Computed values

amorphous InGaZnO4 (cooled at 3 K/ps), O atom (bonded to 2 In and 1 Ga; 1.84 Å from the defect) at an O vacancy holding two H (charge +2; as one H on metal and a hydroxyl; the missing O was bonded to 3 Ga; nearest metals Ga at 1.6 Å, Ga at 2.1 Å, Ga at 2.7 Å, Ga at 2.9 Å and In at 3.4 Å)
functional: r2SCAN meta-GGA
remark: not checked against measurements; a learned potential made the glass; includes a lasting rearrangement of the glass; without the cell's charged background, about 0.2 eV higher per unit of positive charge; with the core hole its sign may differ
O 1s binding energy shift without final-state effects, relative to the O average in the defect-free film: -0.61 eV
initial-state chemical shift of the O 1s XPS binding energy from the same atom's defect-free value: 0.26 eV